First-principles data

Task: estimate the mBEEF result for monoclinic W2Mo2CrC5 (tungsten molybdenum chromium carbide) (Cm) (remark: doubtful: it includes the strain energy of another functional's geometry).
Answer: formation enthalpy 0.00 eV per atom

Task: estimate the MACE-MPA-0 (machine-learned potential) result for monoclinic CuSnCl3 (copper tin chloride) (Pm).
Answer: formation enthalpy -0.87 eV per atom